Relaxed structures from a DFT study of an As dangling bond (backed by two Ga) near the interface of Al2O3 on As-terminated GaAs(001)

They can include metastable forms and reference structures, such as a clean host or a free molecule. Learned potentials proposed many of the starting structures, and made any amorphous part.

A reaction's end (Al56As56FGa48H5O78), relaxed in r2SCAN:
244
Lattice="11.3358 0 0 0 11.3358 0 -0.0883 -0.3394 31.3893" pbc="T T T"
As 9.624 3.47 0.059
As 3.635 3.532 0.277
As 1.121 6.533 0.28
As 7.532 7.297 0.322
As 0.869 0.395 0.389
H 0.054 5.475 0.511
As 10.318 10.018 0.563
As 4.849 10.146 0.745
As 6.557 0.582 0.932
Ga 8.57 5.273 1.409
Ga 11.158 2.511 1.63
Ga 2.698 5.269 1.703
Ga 5.373 2.673 1.765
Ga 0.03 8.063 1.824
Ga 5.89 8.169 1.883
Ga 2.75 11.011 1.897
Ga 8.57 10.933 2.09
As 7.068 3.962 3.021
As 4.231 6.732 3.063
As 9.834 6.671 3.136
As 1.312 3.842 3.164
As 4.12 1.157 3.297
As 9.933 1.154 3.305
As 1.434 9.478 3.266
As 7.138 9.527 3.459
Ga 5.642 5.318 4.509
Ga 8.408 2.56 4.59
Ga 11.266 5.285 4.569
Ga 2.862 8.062 4.63
Ga -0.005 10.964 4.646
Ga 2.705 2.536 4.693
Ga 8.54 8.034 4.728
Ga 5.602 11.025 4.672
As 7.052 1.1 6.04
As 4.22 3.94 6.013
As 9.852 3.914 6.043
As 1.391 6.67 6.014
As 4.212 9.549 6.05
As 1.368 1.048 6.092
As 7.021 6.672 6.059
As 9.929 9.537 6.069
Ga 5.619 2.505 7.432
Ga 0.011 8.113 7.447
Ga 8.475 10.975 7.45
Ga 11.264 2.471 7.463
Ga 2.803 5.306 7.473
Ga 8.447 5.291 7.484
Ga 5.636 8.14 7.46
Ga 2.803 10.965 7.484
As 9.877 1.05 8.897
As 4.234 1.071 8.863
As 1.372 3.875 8.88
As 7.032 3.872 8.885
As 4.213 6.738 8.891
As 9.893 6.724 8.856
As 1.392 9.527 8.88
As 7.055 9.554 8.878
Ga 2.814 2.469 10.293
Ga 8.447 2.465 10.305
Ga 5.635 5.308 10.284
Ga 11.281 5.3 10.285
Ga 2.794 8.14 10.322
Ga 8.476 8.118 10.286
Ga -0.029 10.935 10.286
Ga 5.649 11 10.291
As 1.419 1.003 11.678
As 7.069 1.05 11.746
As 4.226 3.917 11.711
As 9.824 3.928 11.711
As 1.373 6.691 11.717
As 7.084 6.671 11.716
As 9.87 9.533 11.711
As 4.215 9.59 11.7
Ga 11.283 2.447 12.963
Ga 5.647 8.132 13.019
Ga 5.685 2.545 13.119
Ga 11.248 8.07 13.108
Ga 2.796 5.3 13.161
Ga 8.489 10.947 13.168
Ga 2.846 10.995 13.194
Ga 8.422 5.274 13.278
As 1.338 3.771 14.419
As 9.931 1.118 14.46
As 4.306 1.173 14.547
As 4.279 6.789 14.51
As 1.332 9.488 14.488
As 7.005 9.474 14.508
As 9.889 6.713 14.668
As 7.011 3.83 14.752
Ga 0.072 11.082 15.839
Ga 11.205 5.02 15.916
Ga 2.826 8.188 15.919
Ga 5.752 11.043 15.91
Ga 2.77 2.513 15.976
Ga 8.397 8.139 16.047
Ga 8.572 2.372 16.122
Ga 5.453 5.283 16.073
As 1.871 6.104 16.987
As 9.486 10.111 17.116
As 3.723 10.2 17.16
As 7.614 0.425 17.446
As 1.831 0.61 17.375
As 10.141 3.573 17.52
As 3.602 4.381 17.458
As 7.04 6.643 17.537
H 4.614 1.751 17.848
H 5.257 2.107 18.002
H 1.377 6.363 18.394
F 7.017 2.942 18.695
Al 8.706 5.174 18.662
Al 10.039 9.898 19.453
Al 4.284 10.306 19.522
O 9.801 6.137 19.674
Al 6.402 7.408 19.75
O 10.911 8.385 19.901
O 5.087 8.765 20.029
O 5.37 0.339 20.09
O 2.235 7.522 20.227
O 8.436 10.123 20.157
O 2.603 10.348 20.179
Al 7.319 0.133 20.349
O 2.722 1.997 20.261
O 8.243 4.451 20.294
Al 7.202 3.072 20.431
Al 1.209 9.112 20.383
O 0.088 10.69 20.381
Al 1.493 0.6 20.453
O 5.361 3.316 20.472
O 5.123 6.295 20.464
O 8.323 1.595 20.556
Al 4.438 1.83 20.59
O 0.277 1.984 20.623
O 0.371 4.654 20.629
Al 3.942 7.592 20.708
O 2.838 4.722 20.829
Al 1.55 5.94 20.8
O 7.768 7.749 20.798
Al 1.545 3.293 20.948
Al 9.622 7.438 20.896
Al 9.916 4.787 20.974
Al 4.581 4.745 21.171
Al 10 1.699 21.308
Al 7.893 9.224 21.893
O 9.77 3.297 22.105
O 9.639 8.909 22.146
O 7.219 10.904 22.132
O 9.79 6.112 22.183
O 1.074 9.08 22.158
O 1.784 0.621 22.306
O 4.374 1.718 22.36
O 6.985 2.882 22.448
O 3.765 7.74 22.444
Al 10.949 10.134 22.418
O 10.178 0.414 22.5
O 1.33 6.397 22.521
O 1.501 3.459 22.898
O 4.844 4.582 22.883
O 4.161 10.255 22.945
Al 2.076 7.939 23.027
Al 3.424 0.404 23.053
O 6.69 8.514 23.173
Al 8.497 3.089 23.311
Al 4.951 8.819 23.275
Al 5.465 2.681 23.373
Al 1.356 1.815 23.581
Al 7.506 0.258 23.746
Al 1.312 5.075 23.705
Al 9.53 5.943 23.895
O 8.631 1.587 24.182
O 11.203 10.34 24.212
O 8.457 4.522 24.32
O 6.003 0.931 24.361
Al 10.04 0.445 24.513
O 2.74 1.137 24.521
O 8.756 7.407 24.467
O -0.025 1.81 24.618
Al 4.607 5.072 24.611
O 11.095 5.37 24.649
O 2.756 5.623 24.602
O 8.656 10.441 24.557
O 2.064 8.513 24.681
Al 6.75 7.668 24.833
O 4.999 3.33 24.935
O 4.933 8.246 24.945
O 6.282 5.946 25.052
Al 9.12 8.914 25.341
Al 0.78 9.538 25.425
Al 7.499 4.872 25.816
Al 3.495 8.999 25.816
Al 5.613 0.366 25.989
O 4.245 10.596 25.962
Al 2.853 0.55 26.204
O 7.576 8.536 26.272
O 10.727 8.758 26.304
Al -0.017 1.992 26.391
Al 2.73 6.025 26.39
O 1.903 10.36 26.434
O 10.294 0.532 26.512
O 4.142 5.022 26.493
Al 10.821 5.115 26.471
O 8.989 5.6 26.596
Al 4.746 3.373 26.711
O 4.463 1.517 26.841
O 1.704 1.879 26.836
O 6.983 0.06 26.937
O 10.622 3.469 26.982
O 6.564 3.826 26.966
O 1.13 5.613 26.969
O 3.17 7.677 26.973
Al 7.711 8.405 27.997
Al 11.113 8.687 28.118
Al 10.326 0.326 28.28
O 3.76 3.149 28.431
Al 8.831 5.65 28.376
O 7.424 6.736 28.492
Al 1.722 2.365 28.58
O 9.404 8.606 28.631
Al 6.939 0.14 28.651
Al 6.817 3.568 28.736
O 10.543 5.521 28.678
O 1.04 7.623 28.689
O 0.185 10.345 28.678
Al 4.444 1.399 28.75
O 11.201 1.774 28.755
Al 2.961 7.708 28.767
O 8.488 4.017 28.883
Al 1.041 5.741 28.901
O 5.139 -0.237 29.006
O 6.238 1.929 29.001
O 8.798 0.018 29.122
O 2.66 0.89 29.077
Al 10.539 3.54 29.071
O 2.909 5.897 29.075
O 1.062 3.902 29.158
O 7.104 9.533 29.236
O 4.844 7.788 29.296
O 5.666 4.858 29.397
O 2.944 9.429 29.382
Al 3.907 4.489 29.63
Al 1.749 10.744 29.555
Al 6.109 6.566 29.742
Al 4.761 9.546 29.742
Al 8.798 9.734 29.963
H 6.847 0.411 30.866

A reaction's end (Al56As56FGa48H5O78), relaxed in r2SCAN:
244
Lattice="11.3358 0 0 0 11.3358 0 -0.0883 -0.3394 31.3893" pbc="T T T"
As 9.624 3.456 0.052
As 3.629 3.522 0.275
As 1.121 6.526 0.277
As 7.527 7.289 0.32
As 0.867 0.393 0.381
H 0.054 5.47 0.512
As 10.319 10.015 0.557
As 4.848 10.144 0.738
As 6.557 0.581 0.921
Ga 8.57 5.267 1.403
Ga 11.16 2.511 1.629
Ga 2.7 5.266 1.699
Ga 5.372 2.67 1.758
Ga 0.03 8.06 1.818
Ga 5.887 8.169 1.88
Ga 2.748 11.011 1.89
Ga 8.568 10.934 2.08
As 7.065 3.963 3.011
As 4.228 6.734 3.056
As 9.831 6.671 3.127
As 1.311 3.845 3.16
As 4.117 1.158 3.29
As 9.93 1.154 3.297
As 1.431 9.479 3.257
As 7.136 9.53 3.452
Ga 5.641 5.322 4.501
Ga 8.405 2.563 4.58
Ga 11.263 5.288 4.563
Ga 2.859 8.066 4.622
Ga -0.009 10.967 4.639
Ga 2.704 2.538 4.688
Ga 8.538 8.037 4.72
Ga 5.599 11.029 4.665
As 7.047 1.108 6.029
As 4.216 3.947 6.004
As 9.845 3.919 6.033
As 1.385 6.677 6.005
As 7.015 6.678 6.05
As 4.205 9.555 6.04
As 1.361 1.053 6.084
As 9.924 9.544 6.061
Ga 5.615 2.514 7.424
Ga 0.006 8.121 7.438
Ga 8.469 10.985 7.441
Ga 11.257 2.479 7.453
Ga 2.798 5.316 7.464
Ga 8.441 5.298 7.474
Ga 5.629 8.148 7.45
Ga 2.796 10.972 7.475
As 4.227 1.082 8.849
As 9.885 6.734 8.843
As 9.868 1.062 8.888
As 1.364 3.886 8.866
As 7.026 3.885 8.878
As 4.203 6.751 8.882
As 1.385 9.537 8.873
As 7.044 9.568 8.864
Ga 2.807 2.481 10.277
Ga 8.44 2.479 10.3
Ga 5.625 5.323 10.274
Ga 11.274 5.314 10.272
Ga 8.467 8.133 10.267
Ga 2.786 8.153 10.318
Ga 11.298 10.949 10.276
Ga 5.637 11.012 10.279
As 1.414 1.019 11.662
As 7.053 1.065 11.734
As 4.21 3.933 11.694
As 9.82 3.947 11.702
As 1.361 6.702 11.708
As 7.07 6.698 11.698
As 9.857 9.545 11.693
As 4.201 9.612 11.695
Ga 11.291 2.472 12.949
Ga 5.637 8.157 13.012
Ga 5.66 2.558 13.102
Ga 11.238 8.091 13.093
Ga 8.469 10.955 13.149
Ga 2.78 5.309 13.155
Ga 2.83 11.018 13.195
Ga 8.413 5.308 13.252
As 9.94 1.112 14.417
As 1.348 3.768 14.426
As 4.254 6.819 14.49
As 1.31 9.506 14.48
As 6.978 9.511 14.508
As 4.284 1.202 14.552
As 6.994 3.866 14.702
As 9.873 6.746 14.654
Ga 0.062 11.101 15.847
Ga 11.201 5.047 15.879
Ga 2.813 8.22 15.915
Ga 5.724 11.088 15.919
Ga 8.565 2.378 16.014
Ga 2.776 2.516 16.034
Ga 5.426 5.31 16.039
Ga 8.384 8.187 16.038
As 1.857 6.128 16.968
As 9.449 10.174 17.125
As 3.708 10.211 17.158
As 7.578 0.509 17.422
As 1.808 0.612 17.386
As 10.115 3.573 17.457
As 3.597 4.41 17.464
As 7.032 6.661 17.515
H 6.871 3.388 17.843
H 6.187 3.194 18.076
H 1.349 6.385 18.369
F 4.539 1.796 18.523
Al 8.714 5.188 18.594
Al 9.998 9.893 19.46
Al 4.282 10.264 19.523
O 9.761 6.103 19.679
Al 6.386 7.383 19.741
O 10.877 8.368 19.879
O 5.058 8.7 20.002
O 5.418 0.169 20.191
O 8.229 4.314 20.157
O 2.216 7.485 20.219
O 8.398 10.128 20.177
O 2.582 10.323 20.164
Al 4.455 1.823 20.251
O 2.659 1.997 20.313
Al 1.466 0.593 20.446
O 5.51 3.31 20.447
Al 1.192 9.087 20.368
O 0.056 10.667 20.402
Al 7.238 0.083 20.455
O 5.127 6.248 20.461
O 8.212 1.584 20.601
O 0.211 1.962 20.633
O 0.351 4.625 20.628
Al 3.927 7.533 20.696
Al 7.237 3.083 20.843
O 2.839 4.691 20.821
Al 1.546 5.902 20.794
O 7.755 7.728 20.793
Al 9.892 4.746 20.939
Al 9.605 7.417 20.891
Al 1.52 3.258 20.959
Al 4.588 4.688 21.148
Al 9.953 1.658 21.322
Al 7.888 9.184 21.92
O 9.682 3.267 22.102
O 9.636 8.873 22.144
O 1.057 9.044 22.143
O 4.427 1.704 22.21
O 9.74 6.059 22.164
O 7.245 10.863 22.219
O 1.755 0.587 22.3
O 3.755 7.713 22.431
Al 10.944 10.118 22.4
O 10.126 0.382 22.514
O 1.319 6.367 22.511
O 7.008 2.926 22.621
Al 3.453 0.421 22.939
O 1.476 3.437 22.898
O 4.834 4.541 22.865
Al 2.066 7.914 23.011
O 4.137 10.236 22.966
O 6.674 8.471 23.173
Al 4.933 8.799 23.265
Al 5.399 2.616 23.38
Al 8.556 3.057 23.452
Al 1.372 1.785 23.577
Al 1.314 5.053 23.7
Al 7.517 0.215 23.824
Al 9.539 5.934 23.889
O 11.211 10.312 24.195
O 8.646 1.542 24.269
O 5.996 0.922 24.365
O 8.502 4.515 24.387
Al 10.06 0.395 24.547
O 2.8 1.14 24.464
O 8.757 7.385 24.464
O -0.011 1.776 24.615
Al 4.597 5.044 24.595
O 11.101 5.365 24.641
O 2.755 5.598 24.595
O 8.671 10.399 24.605
O 2.055 8.467 24.672
Al 6.725 7.647 24.834
O 4.939 3.3 24.93
O 4.919 8.223 24.938
O 6.283 5.919 25.042
Al 9.117 8.867 25.368
Al 0.781 9.503 25.405
Al 3.484 8.991 25.804
Al 7.506 4.887 25.851
Al 5.607 0.355 25.995
O 4.255 10.576 25.966
Al 2.868 0.537 26.151
O 7.563 8.494 26.279
O 10.734 8.731 26.303
Al -0.004 1.975 26.393
Al 2.727 6.018 26.381
O 1.911 10.348 26.386
O 10.316 0.504 26.509
O 4.143 5.019 26.491
Al 10.823 5.106 26.462
O 9.003 5.616 26.629
Al 4.731 3.363 26.706
O 4.463 1.504 26.838
O 1.724 1.861 26.81
O 6.991 0.049 26.922
O 10.627 3.458 26.96
O 6.555 3.814 26.957
O 1.126 5.608 26.968
O 3.162 7.67 26.968
Al 7.707 8.377 28.005
Al 11.117 8.669 28.118
Al 10.338 0.308 28.277
O 3.747 3.133 28.424
Al 8.843 5.636 28.408
O 7.424 6.713 28.507
Al 6.944 0.123 28.639
Al 1.752 2.356 28.557
O 9.406 8.586 28.626
Al 4.445 1.377 28.74
O 11.217 1.763 28.725
Al 6.812 3.553 28.729
O 10.552 5.49 28.715
O 1.041 7.607 28.693
O 0.196 10.327 28.669
Al 2.961 7.696 28.762
O 8.482 3.998 28.879
Al 1.046 5.726 28.906
O 5.145 -0.257 28.99
O 6.235 1.913 28.99
O 8.806 0.004 29.111
O 2.666 0.877 29.075
Al 10.559 3.524 29.078
O 1.08 3.883 29.148
O 2.911 5.886 29.074
O 7.11 9.522 29.231
O 4.845 7.775 29.292
O 5.659 4.839 29.394
O 2.945 9.416 29.377
Al 3.9 4.473 29.628
Al 1.754 10.734 29.555
Al 6.101 6.546 29.747
Al 4.761 9.532 29.736
Al 8.803 9.722 29.957
H 6.844 0.409 30.854

A reaction's end (Al56As56FGa48H5O78), relaxed in r2SCAN under constraints:
244
Lattice="11.3358 0 0 0 11.3358 0 -0.0883 -0.3394 31.3893" pbc="T T T"
As 9.628 3.477 0.057
As 3.631 3.525 0.284
As 1.123 6.536 0.273
As 7.549 7.331 0.308
As 0.875 0.419 0.38
H 0.06 5.484 0.538
As 10.335 10.037 0.564
As 4.862 10.172 0.742
As 6.576 0.605 0.913
Ga 8.595 5.308 1.4
Ga 11.177 2.546 1.629
Ga 2.718 5.294 1.693
Ga 5.394 2.696 1.753
Ga 0.052 8.093 1.812
Ga 5.911 8.207 1.88
Ga 2.765 11.048 1.885
Ga 8.588 10.966 2.08
As 7.084 4.005 2.992
As 4.25 6.769 3.039
As 9.854 6.71 3.118
As 1.328 3.882 3.154
As 1.455 9.513 3.245
As 4.136 1.194 3.28
As 9.95 1.191 3.289
As 7.157 9.569 3.45
Ga 5.666 5.364 4.487
Ga 8.428 2.613 4.563
Ga 11.287 5.332 4.555
Ga 2.888 8.108 4.607
Ga 0.019 11.006 4.625
Ga 2.728 2.58 4.677
Ga 8.565 8.079 4.712
Ga 5.619 11.074 4.655
As 7.066 1.165 6.005
As 4.241 3.995 5.982
As 9.866 3.967 6.016
As 1.411 6.726 5.984
As 7.04 6.722 6.033
As 4.228 9.602 6.023
As 9.952 9.589 6.043
As 1.385 1.096 6.067
Ga 11.281 2.528 7.432
Ga 5.643 2.574 7.409
Ga 2.828 5.37 7.437
Ga 0.039 8.172 7.423
Ga 5.66 8.203 7.428
Ga 8.494 11.045 7.403
Ga 8.47 5.35 7.461
Ga 2.823 11.022 7.461
As 4.257 1.138 8.824
As 1.394 3.942 8.828
As 4.229 6.811 8.848
As 9.917 6.788 8.822
As 7.079 9.634 8.824
As 9.883 1.117 8.854
As 7.05 3.948 8.865
As 1.41 9.592 8.857
Ga 2.834 2.546 10.241
Ga -0.023 5.363 10.244
Ga 8.509 8.216 10.229
Ga -0.029 11.007 10.244
Ga 5.679 11.073 10.249
Ga 8.466 2.535 10.276
Ga 5.657 5.409 10.254
Ga 2.824 8.21 10.295
As 1.418 1.092 11.602
As 4.241 4.004 11.649
As 7.089 1.118 11.716
As 9.853 3.999 11.663
As 1.394 6.761 11.675
As 7.095 6.822 11.656
As 9.883 9.612 11.683
As 4.249 9.673 11.655
Ga 11.295 2.507 12.934
Ga 5.706 8.288 13.032
Ga 5.69 2.63 13.054
Ga 2.824 5.379 13.118
Ga 11.278 8.15 13.071
Ga 2.834 11.078 13.093
Ga 8.46 5.428 13.152
Ga 8.497 11.019 13.16
As 10.02 1.109 14.434
As 4.229 1.284 14.433
As 1.355 3.853 14.373
As 4.322 6.882 14.448
As 1.393 9.56 14.416
As 7.06 3.997 14.576
As 9.892 6.814 14.611
As 7.042 9.606 14.59
Ga 5.694 -0.061 15.82
Ga 8.677 2.58 15.844
Ga 11.24 5.149 15.835
Ga 2.883 8.282 15.859
Ga 0.111 11.008 15.887
Ga 2.745 2.578 15.956
Ga 5.501 5.372 15.986
Ga 8.531 8.28 16.116
As 1.914 6.206 16.919
H 6.378 2.584 17.111
As 3.748 10.286 17.133
As 9.577 10.189 17.162
As 7.185 1.251 17.316
As 1.82 0.662 17.362
As 10.188 3.645 17.406
As 3.651 4.472 17.38
As 7.077 6.69 17.506
H 5.156 1.485 18.158
H 1.43 6.456 18.328
F 4.316 1.774 18.581
Al 8.724 5.175 18.575
Al 10.003 9.829 19.439
Al 4.256 10.213 19.515
O 9.737 6.068 19.71
Al 6.393 7.348 19.737
O 10.875 8.31 19.964
O 5.047 8.67 20.017
O 8.218 4.252 20.125
O 5.396 0.177 20.186
O 2.215 7.446 20.247
O 8.369 10.099 20.168
O 2.57 10.286 20.177
O 2.667 1.951 20.385
Al 1.177 9.041 20.402
O 0.046 10.62 20.448
Al 7.235 0.041 20.534
Al 1.45 0.542 20.477
Al 4.429 1.755 20.501
O 5.482 3.228 20.458
O 5.129 6.209 20.473
O 8.21 1.528 20.624
O 0.34 4.59 20.648
O 0.214 1.923 20.654
Al 3.928 7.493 20.716
Al 7.237 3.03 20.834
O 2.83 4.649 20.836
Al 1.535 5.868 20.815
O 7.742 7.69 20.82
Al 9.873 4.709 20.944
Al 9.595 7.376 20.929
Al 1.504 3.227 20.991
Al 4.582 4.654 21.159
Al 9.952 1.611 21.334
Al 7.872 9.134 21.945
O 9.667 3.225 22.101
O 9.722 6.009 22.191
O 9.613 8.844 22.184
O 1.06 9.011 22.18
O 1.744 0.546 22.341
O 4.415 1.639 22.317
O 7.223 10.818 22.262
Al 10.933 10.082 22.416
O 10.117 0.351 22.541
O 1.309 6.329 22.533
O 3.753 7.667 22.454
O 6.999 2.876 22.62
O 1.465 3.403 22.926
O 4.831 4.489 22.876
Al 3.412 0.352 23.025
Al 2.062 7.872 23.038
O 4.14 10.193 22.982
O 6.663 8.429 23.196
Al 4.925 8.75 23.292
Al 5.421 2.573 23.443
Al 8.549 3.018 23.457
Al 1.35 1.754 23.611
Al 1.3 5.022 23.731
Al 7.514 0.177 23.867
Al 9.527 5.893 23.917
O 11.208 10.286 24.218
O 8.637 1.511 24.289
O 5.997 0.903 24.402
O 8.485 4.472 24.397
O 2.768 1.104 24.514
O 8.747 7.35 24.484
Al 10.055 0.365 24.575
O -0.031 1.756 24.645
Al 4.59 5.016 24.609
O 2.752 5.572 24.61
O 8.669 10.367 24.634
O 11.09 5.335 24.672
O 2.055 8.441 24.695
Al 6.723 7.614 24.858
O 4.932 3.277 24.962
O 6.275 5.885 25.048
O 4.914 8.194 24.967
Al 9.116 8.831 25.386
Al 0.776 9.473 25.429
Al 3.479 8.968 25.831
Al 7.494 4.852 25.863
Al 5.596 0.335 26.033
O 4.246 10.556 25.986
Al 2.852 0.513 26.204
O 7.557 8.472 26.293
O 10.728 8.699 26.324
Al -0.023 1.952 26.427
Al 2.728 6.001 26.401
O 1.904 10.316 26.416
O 10.304 0.476 26.535
O 4.144 5.004 26.506
Al 10.815 5.094 26.506
O 8.983 5.592 26.631
Al 4.721 3.349 26.739
O 1.709 1.844 26.837
O 6.99 0.032 26.944
O 4.451 1.485 26.863
O 10.61 3.439 26.986
O 6.546 3.792 26.978
O 1.131 5.585 26.982
O 3.162 7.65 26.991
Al 7.698 8.368 28.018
Al 11.108 8.651 28.142
Al 10.326 0.281 28.306
O 3.749 3.125 28.441
Al 8.828 5.629 28.409
O 7.41 6.701 28.509
Al 1.734 2.34 28.583
O 9.393 8.572 28.645
Al 6.94 0.108 28.662
O 11.203 1.743 28.738
O 10.546 5.491 28.681
O 1.04 7.593 28.706
O 0.192 10.308 28.689
Al 4.44 1.37 28.768
Al 6.808 3.542 28.752
Al 2.958 7.682 28.784
O 8.477 3.992 28.89
Al 1.043 5.714 28.922
O 5.138 -0.266 28.998
O 6.231 1.903 29.009
O 8.795 -0.022 29.138
O 2.661 0.864 29.087
Al 10.542 3.509 29.082
O 2.909 5.871 29.085
O 1.063 3.87 29.161
O 7.09 9.506 29.243
O 4.837 7.761 29.312
O 5.661 4.832 29.416
O 2.944 9.404 29.394
Al 3.902 4.466 29.645
Al 1.751 10.719 29.573
Al 4.765 9.522 29.749
Al 6.1 6.542 29.762
Al 8.781 9.69 29.992
H 6.862 0.429 30.846

A reaction's end (Al56As56FGa48H5O78), relaxed in r2SCAN:
244
Lattice="11.3358 0 0 0 11.3358 0 -0.0883 -0.3394 31.3893" pbc="T T T"
As 9.625 3.469 0.06
As 3.636 3.531 0.278
As 1.121 6.532 0.281
As 7.532 7.295 0.323
As 0.87 0.394 0.391
H 0.054 5.474 0.513
As 10.318 10.017 0.564
As 4.849 10.145 0.747
As 6.558 0.581 0.934
Ga 8.57 5.271 1.411
Ga 11.158 2.509 1.631
Ga 2.698 5.267 1.704
Ga 5.373 2.671 1.767
Ga 0.03 8.061 1.825
Ga 5.89 8.167 1.884
Ga 2.75 11.009 1.899
Ga 8.57 10.931 2.091
As 7.068 3.961 3.022
As 4.231 6.731 3.064
As 9.834 6.669 3.137
As 1.312 3.841 3.165
As 4.12 1.156 3.299
As 9.933 1.152 3.307
As 1.434 9.476 3.267
As 7.138 9.525 3.46
Ga 5.643 5.316 4.511
Ga 8.408 2.558 4.591
Ga 11.266 5.282 4.57
Ga 2.862 8.06 4.631
Ga -0.005 10.962 4.647
Ga 2.705 2.534 4.694
Ga 8.54 8.032 4.729
Ga 5.603 11.023 4.673
As 7.052 1.098 6.041
As 4.22 3.938 6.014
As 9.852 3.912 6.045
As 1.391 6.668 6.015
As 1.368 1.045 6.094
As 7.021 6.67 6.061
As 4.212 9.547 6.051
As 9.929 9.535 6.07
Ga 5.619 2.502 7.434
Ga 0.011 8.111 7.448
Ga 11.264 2.469 7.464
Ga 2.803 5.304 7.475
Ga 8.447 5.288 7.486
Ga 5.636 8.138 7.462
Ga 2.803 10.963 7.485
Ga 8.475 10.972 7.451
As 9.877 1.047 8.898
As 4.234 1.069 8.865
As 1.372 3.872 8.881
As 7.032 3.87 8.887
As 4.213 6.736 8.892
As 9.893 6.722 8.858
As 1.392 9.525 8.882
As 7.055 9.552 8.879
Ga 2.814 2.467 10.295
Ga 8.447 2.462 10.306
Ga 5.635 5.306 10.285
Ga 11.281 5.298 10.286
Ga 2.794 8.138 10.323
Ga 8.476 8.116 10.287
Ga -0.029 10.933 10.287
Ga 5.649 10.998 10.292
As 1.419 1.001 11.679
As 7.069 1.048 11.747
As 4.226 3.915 11.712
As 9.823 3.926 11.712
As 1.373 6.688 11.718
As 7.083 6.669 11.717
As 9.87 9.531 11.713
As 4.215 9.587 11.701
Ga 11.283 2.445 12.964
Ga 5.647 8.13 13.021
Ga 5.685 2.543 13.12
Ga 11.248 8.068 13.109
Ga 2.796 5.298 13.162
Ga 8.489 10.946 13.169
Ga 2.846 10.993 13.195
Ga 8.421 5.272 13.279
As 1.338 3.769 14.42
As 9.931 1.116 14.461
As 4.306 1.171 14.547
As 4.279 6.787 14.511
As 1.331 9.487 14.489
As 7.005 9.473 14.509
As 9.889 6.711 14.668
As 7.01 3.829 14.753
Ga 0.072 11.081 15.841
Ga 11.205 5.018 15.917
Ga 2.825 8.187 15.92
Ga 5.752 11.041 15.911
Ga 2.77 2.511 15.977
Ga 8.397 8.137 16.047
Ga 8.572 2.37 16.123
Ga 5.452 5.281 16.075
As 1.87 6.103 16.988
As 9.486 10.11 17.117
As 3.723 10.199 17.161
As 7.614 0.424 17.447
As 1.832 0.609 17.376
As 10.14 3.572 17.522
As 3.6 4.38 17.459
As 7.04 6.642 17.538
H 4.615 1.753 17.844
H 5.259 2.105 18.003
H 1.377 6.363 18.395
F 7.018 2.94 18.698
Al 8.707 5.173 18.663
Al 10.04 9.898 19.454
Al 4.284 10.306 19.523
O 9.801 6.138 19.675
Al 6.403 7.408 19.751
O 10.911 8.385 19.903
O 5.088 8.765 20.029
O 5.37 0.339 20.09
O 2.235 7.522 20.228
O 8.437 10.123 20.158
O 2.604 10.348 20.18
Al 7.32 0.134 20.349
O 2.722 1.997 20.262
O 8.243 4.452 20.296
Al 7.202 3.072 20.433
Al 1.21 9.112 20.384
O 0.088 10.691 20.381
Al 1.493 0.601 20.454
O 5.361 3.317 20.473
O 5.124 6.296 20.465
O 8.324 1.595 20.558
Al 4.439 1.83 20.591
O 0.277 1.985 20.624
O 0.372 4.654 20.63
Al 3.942 7.593 20.709
O 2.839 4.723 20.83
Al 1.55 5.941 20.802
O 7.768 7.749 20.799
Al 1.546 3.294 20.95
Al 9.622 7.438 20.897
Al 9.916 4.787 20.975
Al 4.581 4.745 21.172
Al 10.001 1.7 21.309
Al 7.893 9.224 21.894
O 9.771 3.298 22.106
O 9.639 8.909 22.148
O 7.22 10.905 22.133
O 9.791 6.112 22.184
O 1.075 9.08 22.159
O 1.785 0.622 22.308
O 4.375 1.719 22.361
O 6.985 2.882 22.449
O 3.766 7.74 22.445
Al 10.949 10.134 22.419
O 10.179 0.414 22.502
O 1.331 6.398 22.522
O 1.501 3.459 22.899
O 4.845 4.582 22.884
O 4.161 10.255 22.947
Al 2.076 7.94 23.028
Al 3.424 0.404 23.054
O 6.691 8.514 23.175
Al 8.498 3.089 23.312
Al 4.952 8.819 23.276
Al 5.466 2.681 23.374
Al 1.356 1.815 23.582
Al 7.507 0.258 23.747
Al 1.313 5.075 23.707
Al 9.531 5.943 23.896
O 8.632 1.588 24.183
O 11.203 10.34 24.213
O 8.458 4.522 24.321
O 6.004 0.932 24.362
Al 10.041 0.445 24.515
O 2.741 1.137 24.522
O 8.756 7.407 24.468
O -0.024 1.81 24.62
Al 4.607 5.072 24.612
O 2.757 5.624 24.603
O 8.657 10.441 24.558
O 11.096 5.371 24.651
O 2.065 8.513 24.683
Al 6.751 7.669 24.834
O 5 3.331 24.936
O 4.934 8.247 24.946
O 6.283 5.947 25.054
Al 9.12 8.914 25.343
Al 0.781 9.538 25.426
Al 7.499 4.872 25.817
Al 3.496 9 25.817
Al 5.614 0.367 25.991
O 4.246 10.596 25.964
Al 2.854 0.55 26.205
O 7.577 8.537 26.273
O 10.728 8.758 26.305
Al -0.016 1.992 26.393
Al 2.73 6.026 26.391
O 1.904 10.36 26.435
O 10.295 0.532 26.513
O 4.142 5.022 26.495
Al 10.822 5.116 26.473
O 8.989 5.601 26.597
Al 4.747 3.373 26.712
O 4.464 1.518 26.842
O 1.706 1.879 26.837
O 6.984 0.06 26.938
O 10.623 3.469 26.983
O 6.564 3.826 26.967
O 1.131 5.614 26.97
O 3.171 7.678 26.974
Al 7.712 8.405 27.998
Al 11.113 8.687 28.119
Al 10.326 0.326 28.282
O 3.758 3.149 28.433
Al 8.832 5.65 28.377
O 7.425 6.736 28.494
Al 1.726 2.366 28.58
O 9.404 8.606 28.632
Al 6.939 0.14 28.652
Al 6.818 3.568 28.738
O 10.544 5.522 28.678
O 1.041 7.624 28.691
O 0.186 10.345 28.679
Al 4.444 1.399 28.752
O 11.203 1.774 28.755
Al 2.962 7.708 28.768
O 8.489 4.017 28.885
Al 1.041 5.742 28.903
O 5.14 -0.237 29.007
O 6.238 1.93 29.003
O 8.799 0.019 29.124
O 2.661 0.89 29.078
Al 10.541 3.54 29.071
O 2.91 5.897 29.077
O 1.063 3.903 29.159
O 7.105 9.533 29.238
O 4.845 7.788 29.298
O 5.666 4.858 29.398
O 2.945 9.429 29.383
Al 3.908 4.489 29.631
Al 1.75 10.745 29.556
Al 6.109 6.566 29.743
Al 4.762 9.546 29.744
Al 8.799 9.734 29.964
H 6.847 0.41 30.868
